{"formula": "ε-iron monosilicide(001)", "sg": "P213", "case": "film 8.8 angstroms in thickness", "xc": "r²SCAN", "vacuum work function [eV]": 4.4}
{"formula": "marcasite-type FeP2", "sg": "Pnnm", "case": "(010) surface, 14.0 Å film", "xc": "GGA-PBEsol", "remark": "doubtful", "vacuum work function [eV]": 5.2}
{"formula": "ordered PtGe0.5Si0.5", "case": "(100)-oriented slab, thickness ≈ 7 Å, indices referred to the ordered cell, Ti substituted for the outermost Ge", "xc": "GGA-PBEsol", "vacuum work function [eV]": 4.3}
{"formula": "Fe3CoPdNi", "sg": "Amm2", "case": "(010) surface, 3.6 Å film", "xc": "GGA-PBEsol", "vacuum work function [eV]": 4.5}